Formula & System & Theory & Remark & Result \\
\hline
polar orthorhombic (Pca21) HfO2 with uncompensated vacancies on 6.25% of the O sites & stress-free, Hf32O60 cell, single domain, axis 1 the long one and 3 along the polarization as counted from fluorite & PBEsol & not checked against measurements & piezoelectric constant e33 -1.97 C/m²; piezoelectric constant e31 -1.30 C/m²; piezoelectric constant e32 -1.42 C/m²; piezoelectric constant e15 -0.11 C/m²; piezoelectric constant e24 0.74 C/m² \\
polar orthorhombic (Pca21) HfO$_{2}$ with Eu on 6.25% of the cation sites and compensating vacancies on 1.56% of the O sites & fully relaxed, one Hf$_{30}$Eu$_{2}$O$_{63}$ special quasirandom structure (SQS), single-domain, x_1 along the long axis and x_3 along P, with P referenced to fluorite & PBEsol & not checked against measurements & piezoelectric constant e33 -1.35 C/m²; piezoelectric constant e31 -1.39 C/m²; piezoelectric constant e32 -1.40 C/m²; piezoelectric constant e15 -0.21 C/m²; piezoelectric constant e24 0.64 C/m² \\
wurtzite Al$_{0.67}$Sc$_{0.33}$N with 8.33% Zn and 8.33% Si on the cation sublattice & 0 GPa, Al$_{24}$Sc$_{16}$Si$_{4}$Zn$_{4}$N$_{48}$ quasirandom supercell, single configuration, one polar domain & PBEsol & not checked against measurements & piezoelectric constant e33 2.69 C/m²; piezoelectric constant e31 -0.74 C/m²; piezoelectric constant e15 -0.28 C/m²; piezoelectric constant e31,f of a clamped film -2.63 C/m² \\
HfO$_{2}$:Sn (Pca2₁, Sn on 6.25% of cation sites) & single-domain (111) epitaxial film at -2% in-plane biaxial strain, single Hf$_{30}$Sn$_{2}$O$_{64}$ SQS, 1 ∥ long axis, 3 ∥ polarization defined relative to the fluorite phase & PBEsol & not checked against measurements & piezoelectric constant e33 -1.75 C/m²; piezoelectric constant e31 -1.34 C/m²; piezoelectric constant e32 -1.48 C/m²; piezoelectric constant e15 -0.15 C/m²; piezoelectric constant e24 0.67 C/m² \\
polar orthorhombic (Pca21) Hf$_{0.5}$Zr$_{0.5}$O$_{2}$ with Fe on 12.5% of the cation sites and compensating vacancies on 3.12% of the O sites & fully relaxed, one Hf$_{14}$Zr$_{14}$Fe$_{4}$O$_{62}$ special quasirandom structure (SQS), single-domain, x_1 along the long axis and x_3 along P, with P referenced to fluorite & HSE06 & not checked against measurements & piezoelectric constant e33 -1.45 C/m²; piezoelectric constant e31 -1.95 C/m²; piezoelectric constant e32 -1.59 C/m²; piezoelectric constant e15 -0.22 C/m²; piezoelectric constant e24 0.38 C/m² \\
Hf$_{0.5}$Zr$_{0.5}$O$_{2}$ in the polar orthorhombic Pca2_1 structure with Al replacing 6.25% and Sc replacing 6.25% of the cations, charge-balanced by vacancies on 3.12% of the O sites & fully relaxed, one Hf$_{14}$Zr$_{14}$Al$_{2}$Sc$_{2}$O$_{62}$ special quasirandom structure (SQS), single-domain, x_1 along the long axis and x_3 along P, with P referenced to fluorite & LDA & not checked against measurements; a more distorted form of the stress-free polar phase is lower & piezoelectric constant e33 -1.80 C/m²; piezoelectric constant e31 -0.91 C/m²; piezoelectric constant e32 -1.70 C/m²; piezoelectric constant e15 -0.08 C/m²; piezoelectric constant e24 0.97 C/m² \\
polar orthorhombic (Pca21) Hf0.5Zr0.5O2 with Mg on 3.12% of the cation sites and compensating vacancies on 1.56% of the O sites & (001) film at +1% biaxial strain, one quasi-random Zr16Hf15MgO63 cell, single domain, axis 1 the long one and 3 along the polarization as counted from fluorite & PBEsol & not checked against measurements & piezoelectric constant e33 -1.59 C/m²; piezoelectric constant e31 -1.94 C/m²; piezoelectric constant e32 -1.63 C/m²; piezoelectric constant e15 -0.36 C/m²; piezoelectric constant e24 0.62 C/m² \\
polar orthorhombic (Pca21) HfO$_{2}$ with N on 9.38% of the anion sites and compensating vacancies on 4.69% of the O sites & σ = 0, Hf$_{32}$O$_{55}$N$_{6}$ simulation cell, monodomain, direction 1 = longest axis, direction 3 = +P defined from the fluorite structure & r2SCAN+rVV10 & not checked against measurements & piezoelectric constant e33 -0.19 C/m²; piezoelectric constant e31 -0.65 C/m²; piezoelectric constant e32 -0.87 C/m²; piezoelectric constant e15 0.03 C/m²; piezoelectric constant e24 0.73 C/m² \\
wurtzite Al0.75Sc0.25N with Ga on 8.33% of the cation sites & (0001) film at 0% biaxial strain, one quasi-random Al32Sc12Ga4N48 cell, single domain & PBEsol & not checked against measurements & piezoelectric constant e33 2.21 C/m²; piezoelectric constant e31 -0.71 C/m²; piezoelectric constant e15 -0.29 C/m²; piezoelectric constant e31,f of a clamped film -1.91 C/m² \\
polar orthorhombic Pca21 phase of ZrO$_{2}$ in which lanthanum replaces 6.25% of the cations, filling consecutive cation planes normal to c one at a time, and 1.56% of the oxygen atoms are removed for charge balance & σ = 0, Zr$_{30}$La$_{2}$O$_{63}$ simulation cell, monodomain, direction 1 = longest axis, direction 3 = +P defined from the fluorite structure & PBEsol & not checked against measurements & piezoelectric constant e33 -1.68 C/m²; piezoelectric constant e31 -1.38 C/m²; piezoelectric constant e32 -2.14 C/m²; piezoelectric constant e15 -0.22 C/m²; piezoelectric constant e24 0.76 C/m² \\
dysprosium-doped wurtzite GaN (16.7% of cation sites) & 0 GPa, Ga$_{40}$Dy$_{8}$N$_{48}$ quasirandom supercell, single configuration, one polar domain & PBEsol & not checked against measurements & piezoelectric constant e33 1.25 C/m²; piezoelectric constant e31 -0.54 C/m²; piezoelectric constant e15 -0.32 C/m²; piezoelectric constant e31,f of a clamped film -1.04 C/m² \\
wurtzite Al0.75Sc0.25N with Hf on 4.17% of the cation sites and C on 4.17% of the anion sites & stress-free, one quasi-random Al34Sc12Hf2C2N46 cell, single domain & PBEsol & not checked against measurements & piezoelectric constant e33 2.70 C/m²; piezoelectric constant e31 -0.80 C/m²; piezoelectric constant e15 -0.24 C/m²; piezoelectric constant e31,f of a clamped film -2.53 C/m² \\
wurtzite GaN:Zr with 6.25% cation-site substitution and 2.08% of cation sites vacant for charge compensation & 0 GPa, Ga$_{44}$Zr$_{3}$N$_{48}$ quasirandom supercell, single configuration, one polar domain & HSE06 & not checked against measurements & piezoelectric constant e33 0.90 C/m²; piezoelectric constant e31 -0.38 C/m²; piezoelectric constant e15 -0.29 C/m²; piezoelectric constant e31,f of a clamped film -0.63 C/m² \\
La/Nb co-substituted Pca2₁ HfO$_{2}$ (La on 6.25% of cation sites, Nb on 6.25% of cation sites) & single-domain (001) epitaxial film at 0% in-plane biaxial strain, single Hf$_{28}$La$_{2}$Nb$_{2}$O$_{64}$ SQS, 1 ∥ long axis, 3 ∥ polarization defined relative to the fluorite phase & LDA & not checked against measurements & piezoelectric constant e33 -1.65 C/m²; piezoelectric constant e31 -1.48 C/m²; piezoelectric constant e32 -1.35 C/m²; piezoelectric constant e15 -0.17 C/m²; piezoelectric constant e24 0.77 C/m² \\
wurtzite Al0.75Sc0.25N with Mg on 4.17% of the cation sites and Hf on 4.17% of the cation sites & stress-free, one quasi-random Al32Sc12Hf2Mg2N48 cell, single domain & LDA & not checked against measurements & piezoelectric constant e33 2.69 C/m²; piezoelectric constant e31 -0.79 C/m²; piezoelectric constant e15 -0.29 C/m²; piezoelectric constant e31,f of a clamped film -2.61 C/m² \\
gallium-doped wurtzite Al$_{0.67}$Sc$_{0.33}$N (33.3% of cation sites) & 0 GPa, Sc$_{16}$Al$_{16}$Ga$_{16}$N$_{48}$ quasirandom supercell, single configuration, one polar domain & HSE06 & not checked against measurements & piezoelectric constant e33 2.03 C/m²; piezoelectric constant e31 -0.62 C/m²; piezoelectric constant e15 -0.25 C/m²; piezoelectric constant e31,f of a clamped film -1.76 C/m² \\
Lu/Ta co-substituted Pca2₁ ZrO$_{2}$ (Lu on 3.12% of cation sites, Ta on 3.12% of cation sites) & fully relaxed, one Zr$_{30}$LuTaO$_{64}$ special quasirandom structure (SQS), single-domain, x_1 along the long axis and x_3 along P, with P referenced to fluorite & r2SCAN & not checked against measurements & piezoelectric constant e33 -1.49 C/m²; piezoelectric constant e31 -2.05 C/m²; piezoelectric constant e32 -1.88 C/m²; piezoelectric constant e15 -0.32 C/m²; piezoelectric constant e24 0.74 C/m² \\
wurtzite AlN with Zn on 8.33% of the cation sites and Ti on 8.33% of the cation sites & (0001) film at -2% biaxial strain, one quasi-random Al40Zn4Ti4N48 cell, single domain & r2SCAN & not checked against measurements & piezoelectric constant e33 1.24 C/m²; piezoelectric constant e31 -0.69 C/m²; piezoelectric constant e15 -0.39 C/m²; piezoelectric constant e31,f of a clamped film -1.07 C/m² \\
Hf$_{0.5}$Zr$_{0.5}$O$_{2}$:Ti (Pca2₁, Ti on 6.25% of cation sites) & single-domain (001) epitaxial film at -2% in-plane biaxial strain, single Hf$_{15}$Zr$_{15}$Ti$_{2}$O$_{64}$ SQS, 1 ∥ long axis, 3 ∥ polarization defined relative to the fluorite phase & r2SCAN+rVV10 & not checked against measurements & piezoelectric constant e33 -0.87 C/m²; piezoelectric constant e31 -1.14 C/m²; piezoelectric constant e32 -1.87 C/m²; piezoelectric constant e15 -0.12 C/m²; piezoelectric constant e24 0.88 C/m² \\
HfO$_{2}$:Sn (Pca2₁, Sn on 3.12% of cation sites) & fully relaxed, one Hf$_{31}$SnO$_{64}$ special quasirandom structure (SQS), single-domain, x_1 along the long axis and x_3 along P, with P referenced to fluorite & HSE06 & not checked against measurements & piezoelectric constant e33 -1.50 C/m²; piezoelectric constant e31 -2.24 C/m²; piezoelectric constant e32 -1.54 C/m²; piezoelectric constant e15 -0.38 C/m²; piezoelectric constant e24 0.49 C/m² \\
wurtzite AlN with Be on 25% of the cation sites and Si on 25% of the cation sites & stress-free, one quasi-random Al24Be12Si12N48 cell, single domain & HSE06 & not checked against measurements & piezoelectric constant e33 1.13 C/m²; piezoelectric constant e31 -0.34 C/m²; piezoelectric constant e15 -0.16 C/m²; piezoelectric constant e31,f of a clamped film -0.62 C/m² \\
wurtzite GaN with Sb on 33.3% of the cation sites & stress-free, one quasi-random Ga32Sb16N48 cell, single domain & r2SCAN & not checked against measurements; functionals disagree widely & piezoelectric constant e33 -0.96 C/m² \\
wurtzite GaN with 25% Mg and 25% Sn on the cation sublattice & 0 GPa, Ga$_{24}$Mg$_{12}$Sn$_{12}$N$_{48}$ quasirandom supercell, single configuration, one polar domain & HSE06 & not checked against measurements & piezoelectric constant e33 1.16 C/m²; piezoelectric constant e31 -0.50 C/m²; piezoelectric constant e15 -0.34 C/m²; piezoelectric constant e31,f of a clamped film -0.86 C/m² \\
polar orthorhombic (Pca21) HfO$_{2}$ with Pb on 3.12% of the cation sites and compensating vacancies on 1.56% of the O sites & fully relaxed, one Hf$_{31}$PbO$_{63}$ special quasirandom structure (SQS), single-domain, x_1 along the long axis and x_3 along P, with P referenced to fluorite & r2SCAN & not checked against measurements & piezoelectric constant e33 -1.21 C/m²; piezoelectric constant e31 -1.85 C/m²; piezoelectric constant e32 -1.56 C/m²; piezoelectric constant e15 -0.30 C/m²; piezoelectric constant e24 0.60 C/m² \\
wurtzite GaN with 4.17% Ca and 2.08% Ta on the cation sublattice & 0 GPa, Ga$_{45}$Ca$_{2}$TaN$_{48}$ quasirandom supercell, single configuration, one polar domain & LDA & not checked against measurements & piezoelectric constant e33 0.90 C/m²; piezoelectric constant e31 -0.46 C/m²; piezoelectric constant e15 -0.32 C/m²; piezoelectric constant e31,f of a clamped film -0.73 C/m² \\
polar orthorhombic (Pca21) Hf$_{0.5}$Zr$_{0.5}$O$_{2}$ with Be on 3.12% of the cation sites and compensating vacancies on 1.56% of the O sites & single-domain (111) epitaxial film at +2% in-plane biaxial strain, single Zr$_{16}$Hf$_{15}$BeO$_{63}$ SQS, 1 ∥ long axis, 3 ∥ polarization defined relative to the fluorite phase & r2SCAN+rVV10 & not checked against measurements & piezoelectric constant e33 -1.09 C/m²; piezoelectric constant e31 -1.75 C/m²; piezoelectric constant e32 -1.56 C/m²; piezoelectric constant e15 -0.12 C/m²; piezoelectric constant e24 0.88 C/m² \\
noncentrosymmetric orthorhombic Pca2₁ polymorph of Hf$_{0.5}$Zr$_{0.5}$O$_{2}$ & single-domain (001) epitaxial film at -1% in-plane biaxial strain, single Hf$_{16}$Zr$_{16}$O$_{64}$ SQS, 1 ∥ long axis, 3 ∥ polarization defined relative to the fluorite phase & r2SCAN+rVV10 & not checked against measurements & piezoelectric constant e33 -1.21 C/m²; piezoelectric constant e31 -1.20 C/m²; piezoelectric constant e32 -1.64 C/m²; piezoelectric constant e15 -0.14 C/m²; piezoelectric constant e24 0.75 C/m² \\
wurtzite Zn$_{0.67}$Mg$_{0.33}$O:La with 8.33% cation-site substitution and 4.17% of cation sites vacant for charge compensation & 0 GPa, Zn$_{26}$Mg$_{16}$La$_{4}$O$_{48}$ quasirandom supercell, single configuration, one polar domain & r2SCAN & not checked against measurements & piezoelectric constant e33 1.63 C/m²; piezoelectric constant e31 -0.56 C/m²; piezoelectric constant e15 -0.86 C/m²; piezoelectric constant e31,f of a clamped film -1.45 C/m² \\
calcium-doped wurtzite ZnO (8.33% of cation sites) & (0001)-oriented film at -2% biaxial strain, single Zn$_{44}$Ca$_{4}$O$_{48}$ special quasirandom structure, monodomain & PBEsol & not checked against measurements & piezoelectric constant e33 1.06 C/m²; piezoelectric constant e31 -0.75 C/m²; piezoelectric constant e15 -0.56 C/m²; piezoelectric constant e31,f of a clamped film -1.29 C/m² \\
lanthanum-doped wurtzite Al$_{0.75}$Sc$_{0.25}$N (8.33% of cation sites) & (0001)-oriented film at +3% biaxial strain, single Al$_{32}$Sc$_{12}$La$_{4}$N$_{48}$ special quasirandom structure, monodomain & r2SCAN+rVV10 & not checked against measurements & piezoelectric constant e33 3.12 C/m²; piezoelectric constant e31 -0.61 C/m²; piezoelectric constant e15 -0.25 C/m²; piezoelectric constant e31,f of a clamped film -2.68 C/m² \\
substoichiometric polar Pca2_1 HfO$_{2}$ with uncompensated oxygen vacancies occupying 1.56% of the O sublattice & Hf$_{32}$O$_{63}$ cell, single-domain (001) film at 0% equibiaxial strain, index 1 for the long axis and 3 for the direction of polarization with respect to fluorite & r2SCAN+rVV10 & not checked against measurements & piezoelectric constant e33 -1.52 C/m²; piezoelectric constant e31 -1.49 C/m²; piezoelectric constant e32 -1.43 C/m²; piezoelectric constant e15 -0.22 C/m²; piezoelectric constant e24 0.64 C/m² \\
wurtzite GaN with 16.7% Zn and 8.33% Nb on the cation sublattice & 0 GPa, Ga$_{36}$Zn$_{8}$Nb$_{4}$N$_{48}$ quasirandom supercell, single configuration, one polar domain & r2SCAN+rVV10 & not checked against measurements & piezoelectric constant e33 0.92 C/m²; piezoelectric constant e31 -0.37 C/m²; piezoelectric constant e15 -0.25 C/m²; piezoelectric constant e31,f of a clamped film -0.65 C/m² \\